{"formula": "Hf migration along the Ti-terminated Cu(111)/TiN(111) coincidence interface", "case": "4:3 coincidence cell, rotation angle 30°, TiN strained by -2.4% and -2.4%", "xc": "DFT (PBEsol)", "remark": "the same calculation in r2SCAN missed its lab check; an idealized interface", "migration barrier of the pair of substitutional Hf and a vacancy on Cu sites (along [-101]) [eV]": 0.81, "migration barrier of the pair of substitutional Hf and a vacancy on Cu sites (along [1-21]) [eV]": 0.81}